Q: What does r²SCAN ΔSCF on r²SCAN+rVV10 geometries give for a surface Hf atom (bonded to 6 O, and to N of the adsorbate; 3.1 Å below the adsorbate-free surface's top heavy atom) beside the adsorbed product of the step O-H* + O-Hf(NMe2)3* → (O)2Hf(NMe2)2* + HNMe2 (earlier: Hf(NMe2)4 binds at O-H and loses NMe2 as HNMe2) on amorphous HfO2 with 6.7 OH groups/nm² (coverage 0.84 per nm²) (remark: its lab check passed, but had no case like this; one small patch, and a learned potential made the glass; its calibration, in a metal, may not carry over; the product may have lower forms; less sure for a transition metal in a compound)?
A: The core-level Hf 4f7/2 binding energy (from the vacuum level of the adsorbate-free surface, calibrated to one measured line) is 20.65 eV.